| Crystal | Case | Theory | Remark | ΔE_ads of the pre-reaction complex (negative when bound) [eV] | Reaction energy with reactants and products at infinite separation [eV] | net energy change from isolated reactants to isolated products at the most favorable site examined [eV] | Reaction energy ΔE from non-interacting reactants to adsorbed products, desorption not included [eV] | ΔE for desorption of the volatile product [eV] |
|---|---|---|---|---|---|---|---|---|
| α-cristobalite SiO2(101) surface with 4.9 single silanol groups/nm² | reaction Al-O-H* + ZrCl4 → Al-O-ZrCl3* + HCl (next cycle's ligand exchange; following O-H* + AlMe3 → O-AlMe2* + CH4 and then O-AlMe2* + H2O → O-AlMe(OH)* + CH4 and then O-AlMe(OH)* + H2O → O-Al(OH)2* + CH4; the grafted Al is bonded to one O and one OH of the surface), cell area 1.63 nm² | HSE06-D3(BJ)//r2SCAN+rVV10 | not checked against measurements; the starting surface has a lower form | -1.81 | -0.61 | -0.78 | -1.01 | 0.39 |